Calculated properties

Si7C (space group No. 215), ε_biax = -1.5% in the (001) plane by Tersoff (force field) => energy relative to the unstrained cell 4.386 meV/atom, mean in-plane stress, positive in tension -2.803 GPa
MoTiGe2Si2 (space group No. 5), ε_biax = +2.4% in the (100) plane by PET-OMat-S (machine-learned potential) => energy relative to the unstrained cell 16.95 meV/atom, mean in-plane stress, positive in tension 7.385 GPa
InSc4Y2N7 (space group No. 8), uniaxial strain ∥ [100]: -2.25% by PET-OMAD-S (machine-learned potential) => energy relative to the unstrained cell 5.789 meV/atom, uniaxial stress, positive in tension -6.990 GPa
Ni2PdPtGe4 (space group No. 6), ε_biax = +1% in the (001) plane by DFT (r2SCAN) => energy relative to the unstrained cell 1.968 meV/atom, mean in-plane stress, positive in tension 2.142 GPa
GdFeO3-type ZrBaS3, +3% (010) biaxial strain, out-of-plane dimension fixed by CHGNet 0.3.0+D3(BJ) (machine-learned potential) => energy relative to the unstrained cell 17.75 meV/atom, mean in-plane stress, positive in tension 3.604 GPa
zinc-blende GeC (space group F-43m), +2% biaxial strain in the (001) plane, other dimensions held by DFT (r2SCAN) => energy relative to the unstrained cell 12.19 meV/atom, mean in-plane stress, positive in tension 8.488 GPa
AlGa3P3As (space group No. 8), ε_biax = +1.6% in the (001) plane by DFT (PBE) => energy relative to the unstrained cell 3.990 meV/atom, mean in-plane stress, positive in tension 1.899 GPa
Ti3Hf2N5 (space group No. 12), -2.4% (001) biaxial strain, out-of-plane dimension fixed by SevenNet-0 (machine-learned potential) => energy relative to the unstrained cell 26.19 meV/atom, mean in-plane stress, positive in tension -17.52 GPa
Nb3Ta2N5 (space group No. 187), +2.4% (0001) biaxial strain, out-of-plane dimension fixed by SevenNet-l3i5 (machine-learned potential) => energy relative to the unstrained cell 30.30 meV/atom, mean in-plane stress, positive in tension 17.42 GPa
ZnHgTe2 (space group No. 115), under uniaxial strain of -2.25% in the [110] direction, other dimensions fixed by PET-OMat-S+D3(BJ) (machine-learned potential) => energy relative to the unstrained cell 2.781 meV/atom, uniaxial stress, positive in tension -1.289 GPa
MnP-type NiSi, under uniaxial strain of +1% in the [010] direction, other dimensions fixed by SevenNet-0 (machine-learned potential) => energy relative to the unstrained cell 0.670 meV/atom, uniaxial stress, positive in tension 1.767 GPa
HfNb2WN4 (space group Pmm2), +1% biaxial strain in the (001) plane by PET-MAD-S 1.6 (machine-learned potential) => energy relative to the unstrained cell 3.565 meV/atom, mean in-plane stress, positive in tension 5.258 GPa
Sn2MgO5 (space group No. 63), uniaxial strain ∥ [010]: -1% by rigid-ion Morse (force field) => energy relative to the unstrained cell 0.814 meV/atom, uniaxial stress, positive in tension -2.006 GPa
LiAgGeS3 (space group P21), +1% biaxial strain in the (001) plane by revPBE+D3(BJ) => energy relative to the unstrained cell 0.687 meV/atom, mean in-plane stress, positive in tension 0.550 GPa
Ag2InSn (space group P3m1), +1% biaxial strain in the (0001) plane by DFT (PBEsol) => energy relative to the unstrained cell 0.952 meV/atom, mean in-plane stress, positive in tension 0.813 GPa
MoW2NbSi8 (space group No. 65), ε_biax = +1.5% in the (100) plane by PET-OMat-S (machine-learned potential) => energy relative to the unstrained cell 9.779 meV/atom, mean in-plane stress, positive in tension 7.181 GPa